r²SCAN+rVV10 predicts that the band of the torsion of OH bonded to Si (one mode per cell) at the reacting site before the step O-Hf(OMe)3* + H2S → O-Hf(OMe)2(SH)* + MeOH (earlier: Hf(OMe)4 monomer binds at O-H and loses OMe as MeOH) on α-cristobalite SiO2(101) with 4.9 single silanols per nm² (1.6 nm² cell) (remark: such values missed their lab check in r2SCAN+rVV10) has a harmonic frequency of 776 1/cm and a harmonic wavenumber after deuteration (H → D) of 554 1/cm.
rev-vdW-DF2 predicts that the band of the antisymmetric Mo-C stretch of C bonded to three Mo, O and W (the highest in wavenumber of 3 such; one mode per cell) at the reacting site after the step W(CO)6 → W(CO)5* + CO* on bare Mo(110) (1.1 nm² cell) (remark: such values missed their lab check in r2SCAN+rVV10; the product may have lower forms) has a harmonic frequency of 456 1/cm.
rev-vdW-DF2 predicts that the band of the rock of CH3 bonded to Al and Ir (the higher in wavenumber of 2 such; one mode per cell) at the reacting site before the step Cl* + AlMe2* → AlMe2Cl (earlier: AlMe2Cl monomer dissociates at its bond to Cl) on bare iridium (111) substrate (computational cell 1.0 nm² in area) (remark: such values missed their lab check in r2SCAN+rVV10) has a harmonic frequency of 763 1/cm.
PBEsol predicts that the band of the Hf-O stretch of O bonded to Hf and Mo (mixed with the antisymmetric Hf-O stretch of O bonded to three Hf and Mo; Mo-O stretch of O bonded to three Hf and Mo; one mode per cell) at the reacting site after the step O-H* + MoO2Cl2 → O-MoO2Cl* + HCl on hydroxylated m-HfO$_{2}$(-111) (2.3 terminal OH and 2.3 μ-OH per nm²) (computational cell 1.3 nm² in area) (remark: such values missed their lab check in r2SCAN+rVV10; the product may have lower forms) has a harmonic frequency of 494 1/cm.